Formula, Space group, Case, Method, Remark, Result
CrPd8 intermetallic, I4/mmm, -, r²SCAN+rVV10, not the ground state, density of states within about 0.2 eV of the Fermi level 1.475 states/eV per atom; spin polarisation near the Fermi level 44.88 %; largest spin moment on one atom 3.314 μB
Mg4ZrAg5, P4/mmm, -, r²SCAN+SOC, -, density of states within about 0.2 eV of the Fermi level 0.449 states/eV per atom
BaRu2O6, Pbam, "(100) surface, 9.0 Å film", DFT-HSE06, -, density of states within about 0.2 eV of the Fermi level 0.220 states/eV per atom
Ag5Al intermetallic, P-3m1, "(11-20) face, 8.7 Å film", rev-vdW-DF2, doubtful, density of states within about 0.2 eV of the Fermi level 0.375 states/eV per atom
NbWMn4 intermetallic, P-3m1, "(10-10) face, 12.2 Å film", DFT-HSE06, "doubtful: the cells may be in different spin or electronic states, so their differences needn't come from the stated change", density of states within about 0.2 eV of the Fermi level 0.773 states/eV per atom
Mg2Au4CuSn, R-3m, -, DFT-r2SCAN, -, density of states within about 0.2 eV of the Fermi level 0.274 states/eV per atom
LuCo2Ge2 (lutetium cobalt germanide), I4/mmm, -, r²SCAN+rVV10, -, density of states within about 0.2 eV of the Fermi level 0.457 states/eV per atom
Mo4Cr intermetallic, I4/m, "(110) face, 9.7 Å film", DFT-PBEsol, -, density of states within about 0.2 eV of the Fermi level 0.909 states/eV per atom
MgAgCu2 intermetallic, I-4m2, "(100) face, 5.8 Å film", DFT-r2SCAN, -, density of states within about 0.2 eV of the Fermi level 0.343 states/eV per atom
Ru5Ir4 intermetallic, I4/mmm, "(100) face, 16.1 Å film", DFT-PBEsol, -, density of states within about 0.2 eV of the Fermi level 1.109 states/eV per atom
La3Cu, Imm2, "(100) surface, 5.4 Å film", HISS, doubtful, density of states within about 0.2 eV of the Fermi level 1.003 states/eV per atom
CeRh2Ge2 (cerium rhodium germanide), I4/mmm, "(100) face, 6.2 Å film", DFT-HSE06, -, density of states within about 0.2 eV of the Fermi level 0.425 states/eV per atom; spin polarisation near the Fermi level -5.60 %; largest spin moment on one atom 1.055 μB
Hf2Zr2TiN5, I4mm, -, DFT-r2SCAN, -, density of states within about 0.2 eV of the Fermi level 0.352 states/eV per atom
Ag2Al intermetallic, Cm, -, DFT-r2SCAN, -, density of states within about 0.2 eV of the Fermi level 0.246 states/eV per atom
Pt3Ge2Si2(001), C2/m, 5.0 Å film, DFT-PBEsol, doubtful, density of states within about 0.2 eV of the Fermi level 0.593 states/eV per atom
Nb8Fe, Fmmm, "(010) surface, 14.5 Å film", DFT-HSE06, -, density of states within about 0.2 eV of the Fermi level 0.741 states/eV per atom
TaNb6, I4/mmm, "(100) surface, 4.9 Å film", DFT-HSE06, -, density of states within about 0.2 eV of the Fermi level 0.720 states/eV per atom
ScW intermetallic, P4/nmm, -, DFT-PBEsol, -, density of states within about 0.2 eV of the Fermi level 0.823 states/eV per atom; mean Fermi velocity 3.282 10⁵ m/s
WIr, P4/mmm, "(110) surface, 11.7 Å film", r²SCAN+SOC, -, density of states within about 0.2 eV of the Fermi level 0.657 states/eV per atom
GeSiC(010), Cm, 5.0 Å film, optB88-vdW, -, density of states within about 0.2 eV of the Fermi level 0.381 states/eV per atom
HfNiGe2 (hafnium nickel germanide), P4/nmm, "(100) face, 5.7 Å film", DFT-PBEsol, -, density of states within about 0.2 eV of the Fermi level 0.598 states/eV per atom
Sr2CaAg6, P6/mmm, "(10-10) surface, 7.1 Å film", DFT-PBEsol, -, density of states within about 0.2 eV of the Fermi level 0.337 states/eV per atom
NbRhNi intermetallic, Amm2, "(100) face, 13.5 Å film", DFT-HSE06, -, density of states within about 0.2 eV of the Fermi level 0.396 states/eV per atom
LiYCu2P2 (lithium yttrium copper phosphide), P-3m1, "(10-10) face, 10.2 Å film", DFT-r2SCAN, -, density of states within about 0.2 eV of the Fermi level 0.100 states/eV per atom